Computed values

According to r2SCAN, an Re atom inserted into amorphous Ru46W28N26 (seeded in the largest open-volume sites and relaxed, site-averaged) (remark: not checked against measurements; a learned potential made the glass; an estimate, as the glass settled further at some sites) has a solution energy (against bulk Re) of 0.91 eV.

According to PBEsol on r²SCAN geometries, Ge in an interstitial position (Ge_{i}) in N5Ta4 (space group I4/m) (remark: not checked against measurements) has a solution energy (against bulk Ge) of 4.30 eV.

At the PBEsol on r²SCAN geometries level, Y substituting for Ta (Y_{Ta}) in N6Ta5 (space group P6_3/mcm) (most stable of the symmetry-inequivalent sites) (remark: not checked against measurements) shows a solution energy (against bulk Y and bulk Ta) of -1.09 eV.

At the optB86b-vdW on r²SCAN geometries level, Ge substituting for N (Ge_{N}) in AlNTi2 (space group P6_3/mmc) (remark: not checked against measurements) shows a solution energy (against bulk Ge and N2) of 6.31 eV.

At the PBEsol on r²SCAN geometries level, Mo substituting for Ni (Mo_{Ni}) in nickel disilicide (space group Fm-3m) (Δμi ≤ 0 and vacancy E_f ≥ 0 as the only bounds on the rich limits, no limits from other compounds) (remark: not checked against measurements) shows a solution energy (Ni-rich, Mo from bulk Mo) of 1.67 eV and a solution energy (Si-rich, Mo from bulk Mo) of 0.31 eV.

At the RPBE on r²SCAN geometries level, In on Al's site in AuAl2 (space group Fm-3m) (remark: not checked against measurements) shows a solution energy (against bulk In and bulk Al) of 0.70 eV.

At the optB86b-vdW on r²SCAN geometries level, Pd substituting for Ti (Pd_{Ti}) in titanium monosilicide (space group Pnma) (remark: not checked against measurements) shows a solution energy (against bulk Pd and bulk Ti) of 1.85 eV.

According to r2SCAN, Fe substituting for Al (Fe_{Al}) in rhodium aluminide (space group Pm-3m) (remark: not checked against measurements) has a solution energy (against bulk Fe and bulk Al) of 1.76 eV.

At the PBEsol on r²SCAN geometries level, an extra Ir atom in ordinary-density amorphous SiO2 built by bond switching (q = +2 e, Fermi level in mid-gap, arithmetic mean over the global-minimum sites of the cells) (remark: not checked against measurements; the glass is a bond-switching model) shows a solution energy (against bulk Ir) of 7.88 eV and a solution energy (against a free Ir atom) of -0.50 eV.

At the r2SCAN level, an extra Ir atom in amorphous GeSe2 (charge -1, Fermi level at mid-gap, mean over cells' lowest sites) (remark: not checked against measurements; a learned potential made the glass; the guest binds to a flaw of the glass in some cells) shows a solution energy (against bulk Ir) of -0.50 eV and a solution energy (against a free Ir atom) of -7.60 eV.

According to r²SCAN+rVV10 on rescaled r²SCAN geometries, He at a vacancy trap on the N sublattice of dititanium nitride (space group P4_2/mnm) (He adjacent to 4 Ti, incl. N vacancy formation, μ_He from He(g), μ_N from pure N) (remark: not checked against measurements) has a solution energy (without zero-point energy) of 7.38 eV and a solution energy (with zero-point energy from r2SCAN) of 7.47 eV.

At the r2SCAN level, Li substituting for Pd (Li_{Pd}) in palladium silicide (space group P-62m) (lowest-energy inequivalent site, rich limits bounded by the elemental phases or spontaneous vacancy formation, competing compounds not considered) (remark: not checked against measurements) shows a solution energy (Pd-rich, Li from bulk Li) of -0.05 eV and a solution energy (Si-rich, Li from bulk Li) of -1.08 eV.